Calculations on a surface Ru atom (bonded to 9 Ru, and to 2 C of the adsorbate; 1.1 Å below the adsorbate-free surface's top heavy atom; one of 2 alike) beside the adsorbed product of the step RuCp2 → Ru(C5H5)* + C5H5* on O-precovered Ru(0001) (0.25 ML, hcp sites, 2×2) (coverage 0.99 per nm²) with r²SCAN ΔSCF on r²SCAN+rVV10 geometries (remark: its lab check passed, but had no case like this; the product may have lower forms) yield a BE(Ru 3d5/2) relative to the Fermi edge with single-line experimental calibration of 279.80 eV, a Ru 3d5/2 core-level shift with respect to the substrate line of -0.20 eV, an initial-state component of the Ru 3d5/2 binding energy shift with respect to the substrate line of -0.21 eV and a Ru 3d5/2 final-state shift vs. the substrate line of 0.01 eV.